Calculated properties

## monoclinic hafnium(IV) oxide, V_O–Sn_Hf pair, charge -1, spin 1/2, on the O site with 3 Hf at a mean 2.08 Å, about C1 symmetry, nucleus: O with 3 Hf at 2.08 to 2.14 Å, 2.89 Å from the atom with the most spin
PBEsol on HSE06 geometries results
isotropic ¹⁷O HFCC: -15.1 MHz
¹⁷O axial hyperfine parameter b with A∥ = a + 2b: -2.11 MHz
¹⁷O quadrupole coupling constant: 1.74 MHz
atomic spin population (Voronoi partitioning): 0.029 electrons

## an isolated pair of neutral Cr and Fe atoms, lowest electronic state found, the interaction energy over the bare nuclei's repulsion
scalar-relativistic r2SCAN results
remark: not checked against measurements
V(r)/[Z₁Z₂e²/(4πε₀r)] at a separation of 1.1 Å: 0.00351
V(r)/[Z₁Z₂e²/(4πε₀r)] at a separation of 1.2 Å: 0.00199
V(r)/[Z₁Z₂e²/(4πε₀r)] at a separation of 1.3 Å: 0.00107
V(r)/[Z₁Z₂e²/(4πε₀r)] at a separation of 1.4 Å: 0.000548
V(r)/[Z₁Z₂e²/(4πε₀r)] at a separation of 1.5 Å: 0.000292
V(r)/[Z₁Z₂e²/(4πε₀r)] at a separation of 1.6 Å: 0.000197

## hexagonal cobalt metal (No. 194), (0001) cleavage through a layer of substitutional Zn on Co sites, 1 Zn per 4 primitive in-plane unit cells (planar density 4.78 × 10¹⁴ cm⁻²), electrically neutral cell, fracture plane between layers initially 1.98 Å apart
RPBE on rescaled PBEsol geometries results
remark: not checked against measurements
change in unrelaxed cleavage energy per Zn atom with respect to the pristine crystal: -0.63 eV
critical cleavage stress σ_c for rigid separation, estimated at the PBEsol peak-stress opening: 26.0 GPa
peak traction change Δσ_max/σ_max,0 relative to the pure crystal (estimated at the PBEsol peak opening): -10.1 %

## single Cu adatom on bare wurtzite ZnO(10-10)
transition-state theory on r2SCAN+rVV10 results
remark: this method missed its lab check on barriers
jump rate per path in the next-easiest direction after the easiest at 25 °C: 4.6e-05 s⁻¹
jump rate per path in the next-easiest direction after the easiest at 100 °C: 0.12 s⁻¹
jump rate per path in the next-easiest direction after the easiest at 250 °C: 940 s⁻¹
jump rate per path in the next-easiest direction after the easiest at 400 °C: 140000 s⁻¹